We ran PET-OMat-S (machine-learned potential) on ordered PbSe1.5S0.5 (space group Pm) and found that its bulk modulus B is 33 GPa.

We ran r²SCAN on LaNbSi3 (space group P63/mmc) and found that its phonon contribution to the basal-plane electrical resistivity at room temperature is 64.17 μΩ-cm, its phonon-induced electrical resistivity in the c direction at room temperature is 48.71 μΩ-cm, its total EPC strength λ is 0.671 and its electronic MFP λe (T = 300 K) is 4.486 nm.